Crystal; Theory; Remark; Result
H-adatom-decorated Cr_W in isolated 1L 2H-WSe2; HSE; "the same atoms are lower as another defect; a hybrid suits the metal reservoir poorly; not checked against measurements"; formation energy when neutral (from bcc Cr, H2 gas and bcc W) 1.96 eV
Co on W's site beside a vacancy of S in free-standing monolayer 2H-WS2; HSE; "a hybrid suits the metal reservoir poorly; a lower bound, as the guest's own compounds aren't counted; not checked against measurements"; "zero-charge defect formation energy, tungsten-rich growth conditions, bulk hcp Co as reference phase 4.30 eV; zero-charge defect formation energy, sulfur-rich growth conditions, bulk hcp Co as reference phase 2.93 eV"
Cu on Te's site in free-standing monolayer 2H-MoTe2; r2SCAN+rVV10; not checked against measurements; formation energy when neutral (from fcc Cu and solid Te) 3.00 eV
C at the S position paired with a vacancy of S across the layer in a free-standing 2H-MoS2 monolayer; rev-vdW-DF2; not checked against measurements; formation energy when neutral (from graphite and α-S) 5.44 eV
gold on the nitrogen site in freestanding monolayer h-BN; rev-vdW-DF2; "a lower bound, as the guest's own compounds aren't counted; not checked against measurements"; "formation energy in charge state 0, B-rich conditions, with Au in equilibrium with fcc Au 4.99 eV; formation energy in charge state 0, N-rich conditions, with Au in equilibrium with fcc Au 7.54 eV"
Pt on Se's site in free-standing monolayer 2H-MoSe2; HSE; "a hybrid suits the metal reservoir poorly; a lower bound, as the guest's own compounds aren't counted; not checked against measurements"; "formation energy in charge state 0, Mo-rich conditions, with Pt in equilibrium with fcc Pt 1.56 eV; formation energy in charge state 0, Se-rich conditions, with Pt in equilibrium with fcc Pt 2.71 eV"